{"formula": "delta-AuSn", "case": "(101̄0) in-plane biaxial strain of +3%", "xc": "PBEsol", "remark": "doubtful", "energy relative to the unstrained cell [meV/atom]": 9.228}
{"formula": "orthorhombic potassium niobate", "sg": "Amm2", "case": "Pm before optimization", "xc": "PBEsol", "density [g/cm³]": 4.668, "mean distance to the nearest neighbour [Å]": 2.075, "lattice constant a [Å]": 3.960, "lattice constant b [Å]": 5.678, "lattice constant c [Å]": 5.696, "shortest distance from Nb to another atom [Å]": 1.884, "expt.": "density = 4.617 g/cm³ (orthorhombic), a = 4.007 Å (perovskite, on the paper's own axes)"}